Calculated properties

When B2 RuGa (-0.75% isotropic strain within the (001) plane) is calculated with r2SCAN meta-GGA, the computed electronic band gap is 0.00 eV.
When Pd3NiSn2Sb6 (R-3) (+1.5% biaxial strain in the (10-10) plane) is calculated with DFT (PBEsol), the computed electronic band gap is 0.00 eV.
When Pd3 Si4 (C2/m, monoclinic) (-1% isotropic strain within the (001) plane) is calculated with DFT (PBEsol), the computed electronic band gap is 0.00 eV.
When C12H12N2Te2 (P-1) (at 3 GPa) is calculated with B3PW91, the computed electronic band gap is 2.37 eV.
We ran rev-vdW-DF2 on F6 H1 Pd1 (C2/m, monoclinic) (-0.75% isotropic strain within the (001) plane) and found that its computed electronic band gap is 0.00 eV.
We ran r2SCAN meta-GGA on C2 Si1 Ti1 (R3m, rhombohedral) (R3m atomic arrangement with 38% mixed pairs) and found that its computed electronic band gap is 1.34 eV.
We ran PBEsol+DMFT on As1 Cr1 Ni6 (P4/mmm, tetragonal) and found that its computed electronic band gap is 0.00 eV.
We ran vdW-DF2 on Rb2SiH6 (Fm-3m) (-1% biaxial strain in the (111) plane) and found that its computed electronic band gap is 2.33 eV.
When Au2 Ge1 Se3 (P31m, trigonal) is calculated with r2SCAN meta-GGA, the computed electronic band gap is 0.00 eV.
When TlInSn2Bi2 (P1) is calculated with DFT (PBEsol), the computed electronic band gap is 0.00 eV.
When Cu2AuGaSe4 (I-42m) (-2% biaxial strain in the (100) plane) is calculated with DFT (PBEsol), the computed electronic band gap is 0.00 eV.
When As2 Ga1 In3 P2 (Cmm2, orthorhombic) is calculated with PBEsol0, the computed electronic band gap is 1.58 eV.
When Mn1 Pd2 Pt1 (P4/mmm, tetragonal) (in the unit cell of MnPtNi$_{2}$) is calculated with PBEsol+DMFT, the computed electronic band gap is 0.00 eV.
We ran PBEsol+DMFT on Ni1 Ta7 (Pm$\bar{3}$, cubic) and found that its computed electronic band gap is 0.00 eV.
When Lu4Te3S4 (C2/m) is calculated with DFT-LDA, the computed electronic band gap is 1.32 eV.
We ran BLYP on Ag4 Cu1 Ni1 Sn2 (Pm, monoclinic) (+0.5% axial strain in the [100] direction) (remark: doubtful: it relaxed to a cell whose proportions differ from the given one's by over 8%) and found that its computed electronic band gap is 0.00 eV.
When AsFBr2 (Cm) (on the lattice of AsFCl2) is calculated with DD-RSH-CAM, the computed electronic band gap is 4.13 eV.
When C$_{3}$H$_{3}$N$_{7}$O$_{3}$ (P$\bar{1}$, triclinic) (+1.6% isotropic strain within the (100) plane) is calculated with HSE06+D3, the computed electronic band gap is 4.45 eV.
We ran HSE12+SOC on Ga2 Nb1 V2 (P4/mbm, tetragonal) (-2.4% uniaxial deformation along [110], cell otherwise fixed) and found that its computed electronic band gap is 0.00 eV.
When Mg5ZnSTe5 (P3m1) is calculated with PBEsol+U+SOC, the computed electronic band gap is 1.21 eV.
When Sn4TeS7 (P3m1) (+3% biaxial strain in the (0001) plane, other dimensions held) is calculated with HISS, the computed electronic band gap is 1.83 eV.
We ran r2SCAN meta-GGA on Pb3Cd2S5 (I4/mmm) and found that its computed electronic band gap is 0.83 eV.
When PbO2 (Fm-3m) is calculated with DFT-LDA, the computed electronic band gap is 0.00 eV. When PbO2 (β, P42/mnm) is measured, the optical gap is 1.7 eV.
When Ni3 Pt1 Si2 (P$\bar{6}$m2, hexagonal) (at a pressure of 4.5 GPa) is calculated with DFT (PBEsol), the computed electronic band gap is 0.00 eV.
We ran HISS on Ge1 Si1 Sn1 (P$\bar{3}$m1, trigonal) and found that its computed electronic band gap is 0.00 eV.
When CaC2 (I4/mmm) (-1.2% biaxial strain in the (110) plane) is calculated with PBE0, the computed electronic band gap is 3.01 eV.
We ran TM on Se2 Te2 Ti1 Zr1 (P3m1, trigonal) (at a pressure of 4.5 GPa) and found that its computed electronic band gap is 0.00 eV.
When Al1 As2 Ga3 P2 (Fmm2, orthorhombic) (+1% isotropic strain within the (100) plane) is calculated with HSE06 hybrid DFT, the computed electronic band gap is 1.87 eV.
When MgZnSe2 (Pmc21) is calculated with DFT-LDA, the computed electronic band gap is 1.66 eV.
We ran DFT (PBEsol) on Cr1 Ta7 (I4/mmm, tetragonal) and found that its computed electronic band gap is 0.00 eV.
When Br5 Hf1 I1 K2 (I4mm, tetragonal) is calculated with HSE06 hybrid DFT, the computed electronic band gap is 3.69 eV.
When La2CoNiC (P4/mmm) is calculated with optB88-vdW, the computed electronic band gap is 0.00 eV.